At the r2SCAN level, MgCaSi2P4 in No. 82 shows a mass density of 2.39 g cm⁻³ and a cohesion energy of 3.94 eV/atom.
At the HSE06+D3 level, AgRbTe in No. 129 shows a computed VBM–CBM gap of 1.73 eV.